Calculated properties

formula & symmetry & system & method & remark & result \\
\hline
hydrolysis of the Ge-Ge bond in Ge(OH)F$_2$-GeH$_3$ (a cluster model of germanium) in aqueous solution & - & 3 additional explicit water molecules, pure water, associative mechanism & PBE0-D3(BJ)/SMD//B3LYP-D4 & this method missed its lab check & Gibbs energy of the reactant complex relative to the separated reactants (25 °C) 18.5 kJ/mol; Gibbs energy of the first transition state relative to the separated reactants (Ge-O forms and H transfer, 25 °C) 52.2 kJ/mol; Gibbs energy of the first intermediate relative to the separated reactants (adduct, 25 °C) 28.7 kJ/mol; Gibbs energy of the second transition state relative to the separated reactants (Ge-Ge breaks, 25 °C) 170.0 kJ/mol; Gibbs energy of the second intermediate relative to the separated reactants (with the bond broken and a new group on the center, 25 °C) 164.6 kJ/mol; Gibbs energy of the product complex relative to the separated reactants (25 °C) 35.5 kJ/mol \\
Zn substituting for Si near the a-SiO$_2$/a-InGaZnO$_4$ interface & - & z = 0.8 Å into a-SiO$_2$ (z = 0 at interface 2), bonding neighbors: 4 O & TASK & one site in one model; includes a wider rearrangement of the stack; involves a charge at which the stack's own anions bond to each other; not converged with the cell's size; the same calculation in HSE06 missed its lab check & transition level above valence band of amorphous InGaZnO4 (0/-2) 0.59 eV \\
a shorted capacitor of polar (Pca21) HfO2 (111) between Ru(0001) electrodes & - & 6 cation planes thick, hcp Ru strained to fit the film, abrupt single-domain model, polarization counted from cubic fluorite, with 1/2 F added for each outermost cation at its top interface, polarized away from the top interface & PBEsol with a finer k-mesh on r²SCAN+rVV10 geometries & not checked against measurements; includes any change in the interface's reconstruction & energy change from the stoichiometric interface (relative to F2 at 0 K, uncorrected) -2.96 eV per F added \\
O/Cu(111) at a coverage of 4.6 atoms/nm² & - & recoil ejection of Cu from the surface, kick along the outward normal to Cu, 9 Cu-Cu and 1 Cu-O bonds to the surface, 1.10 Å below the highest atom, 0.66 nm² cell at 0 K, one trajectory at 6.947 eV recoil & r²SCAN molecular dynamics & - & gain in potential energy (at 104.3 fs) 4.78 eV; gain in potential energy (at 134.3 fs) 5.74 eV \\
H$_3$PO$_4$ attack on a Ti(OH)$_3$-OTi(OH)$_3$ cluster representing TiO$_2$ with Ti–O bond rupture in aqueous medium & - & no additional explicit waters, 1 M etchant, path with the incoming group binding the metal first & ωB97M-V/SMD//B3LYP-D4 & this method missed its lab check; includes the metal's uptake of water; the metal may hold too few waters; forms with a further bridge, which can be much lower, were left out & electronic energy of the reactant complex relative to the separated reactants -73.5 kJ/mol; electronic energy of the first transition state relative to the separated reactants (Ti-O forms) -68.5 kJ/mol; electronic energy of the first intermediate relative to the separated reactants (with the bond whole and a new group other than water on the metal) -95.6 kJ/mol; electronic energy of the second transition state relative to the separated reactants (Ti-O forms) -80.9 kJ/mol; electronic energy of the second intermediate relative to the separated reactants (with the bond whole and a new group other than water on the metal) -116.3 kJ/mol; electronic energy of the third transition state relative to the separated reactants (Ti-O breaks) -57.7 kJ/mol \\
the reaction Ni(CH3N(CH3)CH2CHN(CH3)CH3)Cl2* → NiCl2* + CH3N(CH3)CH2CHN(CH3)CH3* on Ni(111) & - & - & optB88-vdW//rev-vdW-DF2 & the same calculation in rev-vdW-DF2 missed its lab check; the barrier may be far too high, as the path may not begin at the reactant's lowest pose & activation barrier from the adsorbed reactant 0.99 eV \\
diamond (carbon) & - & B-Si pair ($\mathrm{B_{C}}$–$\mathrm{Si_{C}}$), +1 charge state, C_3v configuration & r²SCAN & - & mean distance from B to 3 C neighbours (for the defect's B) 1.525 Å; net spin moment 0 μB \\
amorphous In$_2$O$_3$ & - & O atom (bonded to 3 In at 2.03 to 2.15 Å) (the higher in coupling of 2 such), pristine structure from quench run 7 & LAK on r²SCAN geometries & such values missed their lab check; a learned potential made the glass & quadrupole coupling C_Q of ¹⁷O 3.97 MHz \\
bare (110)-oriented RuAl surface & - & ordered monolayer of the thiol C6H5F9S (R-SH → RS* + ½ H2, R = 1H,1H,2H,2H-perfluorohexyl), 2.66 molecules per square nanometre, with 1 in the computational cell & rev-vdW-DF2 & this kind of calculation missed its lab check; r2SCAN+rVV10's magnetism here may be an artefact & monolayer thickness (from the uncoated surface's top atom to the molecules', not counting H) 7.8 Å \\
α-aluminium oxide & R$\bar{3}$c & Co at an interstitial site ($\mathrm{Co_{i}}$), q = +1, spin state 2S = 2 & GGA-PBEsol & - & on-site force constant of Co (softest direction) 14.5 eV/Å²; on-site force constant of Co (intermediate direction) 14.5 eV/Å²; on-site force constant of Co (stiffest direction) 23.9 eV/Å² \\
amorphous phase of In-Ga-Zn-O with 1:3:2 cation stoichiometry & - & O atom (neighbours Ga at 1.88 Å (which has 4 O), Zn at 1.97 Å (4 O), In at 2.22 Å (6 O), Ga at 2.26 Å (5 O); 3.1 Å from the defect) at an O vacancy holding two H (charge 0; as two H on metals; the missing O was bonded to 2 Ga and 2 Zn; nearest metals Zn at 1.9 Å, Ga at 2.0 Å, Ga at 2.1 Å, Zn at 2.4 Å and Zn at 3.4 Å) & r²SCAN ΔSCF & not checked against measurements; a learned potential made the glass & core-level O 1s binding-energy shift (relative to its element's mean in the defect-free film) -0.02 eV \\
gaseous Ti(C5Me5)(OMe) & - & name: methoxo(pentamethylcyclopentadienyl)titanium & binary-encounter-Bethe (BEB) theory on G0W0 levels//ωB97X-D3(BJ) & not checked against measurements & peak total electron-impact ionization cross section 37.0 Å²; electron energy at the peak of the ionization cross section 72 eV \\
N_O near the Al$_2$O$_3$/GaN(0001) interface & - & 1.1 Å from interface 1 into the amorphous Al$_2$O$_3$ layer, Ga-polar GaN(0001) in contact with a-Al$_2$O$_3$, site with 2 Al, 1 Ga nearest neighbours & TASK & one site in one model; shallow levels aren't counted & stable charge with the Fermi level at the VBM of GaN 0.00 e; stable charge with the Fermi level at the CBM of GaN -1 e \\
amorphous In-Ga-O with In:Ga = 1:1 & - & In atom (bonded to 6 O; 2.99 Å from the defect) at interstitial H (charge -1; as H on metal; nearest metals Ga at 1.5 Å, Ga at 1.7 Å, Ga at 2.9 Å, In at 3.0 Å and In at 3.3 Å) & r²SCAN & not checked against measurements; a learned potential made the glass; usually not the lowest form at this charge; without the cell's charged background, about 0.2 eV higher per unit of positive charge; with the core hole its sign may differ & initial-state In 1s binding-energy shift (relative to its element's mean in the defect-free film) -0.54 eV; initial-state In 1s binding-energy shift (relative to the same atom without the defect) 0.26 eV \\
clean hexagonal La$_2$O$_3$(0001) & - & ordered monolayer of the alcohol C4H10O (R-OH → RO* + H*, R = butyl, H* on a surface anion), 4.99 molecules per square nanometre, with 2 in the computational cell & optB88-vdW on rev-vdW-DF2 geometries & not checked against measurements; includes a rearrangement of the surface & reaction energy per molecule (from the uncoated surface and the gas, negative if favourable) -1.59 eV \\
metallic silver & Fm$\bar{3}$m & Si solute atom at an Ag lattice site, coherent TB on (111), & r²SCAN (VASP) & not checked against measurements & segregation energy (on the site nearest the fault plane, negative if bound) -0.026 eV \\